* 3R-LaCuO2 (01-12), O termination above LaCu: DFT-r2SCAN surface energy 0.60 J/m2
* BaSrZn (101) [I4mm, tetragonal], half a layer of Sr termination above Zn: DFT-r2SCAN work function 2.77 eV
* Sr5V3O12F [P63/m], (10-11) surface, ending in half a plane of O over Sr, O, half a plane of O and SrVO, from the bulk band edges: DFT-r2SCAN ionization potential 6.33 eV
* cubic yttrium oxide, oxygen vacancy complexed with yttrium-site silicon: DFT-HSE06 (remark: some electrons of Si_Y(-2) may be the host's own) binding energy (positive if they attract) (Fermi level at the conduction band's bottom) 1.58 eV
* Al2Te2Se (130) [Imm2, orthorhombic], Al termination above Te, from the bulk band edges: DFT-HSE06 ionization potential 6.83 eV
* Sm2Cr2C3 [C2/m, monoclinic]: DFT-r2SCAN nearest neighbours (Cr–C) 1.88 Å, nearest neighbours (Sm–C) 2.53 Å
* monoclinic ZrO2 [P21/c], Si on Zr's site next to a vacancy of Zr: DFT-HSE06 (remark: Si_Zr–v_Zr(-4) may not be converged; shallow levels aren't counted) lowest stable charge -4 e
* AgCd2AlTe4 [I-42m, tetragonal], aluminum-site chromium, under the most favorable growth conditions for the defect: r2SCAN+rVV10 with HSE06 band edges formation energy with Fermi level in mid gap 1.18 eV
* polar orthorhombic hafnium oxide, potassium hopping between interstitial positions, 1+ charge state: RPA+ on HSE06's orbitals (remark: this method missed its lab check) migration barrier (along [1 0 0]) 1.67 eV
* Pb5Ti5O14 [P1, triclinic], oxygen vacancy, 1a site at x = 0.8, y = 0.89, z = 0.59, growth conditions giving the lowest defect formation energy: r2SCAN with HSE06 band edges (remark: further charges may be stable) formation energy with Fermi level at valence band top (charge +4) 0.50 eV, formation energy with Fermi level at valence band top (charge +3) 1.05 eV, formation energy with Fermi level at valence band top (charge +2) 1.31 eV, formation energy with Fermi level at valence band top (charge 0) 2.43 eV
* SrRhSi2 (100) [P21/m, monoclinic], Sr termination above Si: DFT-r2SCAN work function 2.28 eV
* LaAuSn (10-12) [P63mc, hexagonal], half a layer of Au termination above Sn: DFT-r2SCAN work function 3.91 eV